Computed values

Ni₃Fe (P6₃/mmc) / HSE12 / density of states within about 0.4 eV of the Fermi level: 0.257 states/eV per atom / spin polarisation near the Fermi level: -31.84 % / largest spin moment on one atom: 3.521 μB; vs experiment: Ni3Fe (Pm-3m): ordered moment = 3 μB (for Fe, ordered alloy, approximate value, neutron scattering)
half-Heusler YbPdBi, Yb_Bi⁰, supercell size: 24 atoms / r²SCAN+SOC / density of states within about 0.4 eV of the Fermi level: 4.155 states/eV per atom
Co₄Ni₃ (P6₃/m), V_Ni⁰, supercell size: 28 atoms / r²SCAN / density of states within about 0.4 eV of the Fermi level: 0.881 states/eV per atom / spin polarisation near the Fermi level: -68.96 % / largest spin moment on one atom: 1.997 μB
gamma2-Mn₅Al₈, In_Al (next to 8 Al and 3 Mn), 1 out of 16 / HSE / density of states within about 0.4 eV of the Fermi level: 0.399 states/eV per atom / spin polarisation near the Fermi level: -23.90 % / net spin moment of the cell: 36.75 μB / largest spin moment on one atom: 3.996 μB
TiMoNi₄Si₉ (Cm), Niᵢ⁰, supercell size: 45 atoms / OFR2 / density of states within about 0.4 eV of the Fermi level: 0.369 states/eV per atom
Hf2Pt9Ga (P4/mmm), neutral Pt vacancy (site 1 of 4), 24-atom cell / r²SCAN / density of states within about 0.4 eV of the Fermi level: 0.379 states/eV per atom
purple plague (AuAl₂) / LDA / density of states within about 0.4 eV of the Fermi level: 0.294 states/eV per atom
Ca₂Pd₃Zn (R3̄m), Zr_Ca, 1 out of 8 / vdW-DF3-opt1 / density of states within about 0.4 eV of the Fermi level: 0.459 states/eV per atom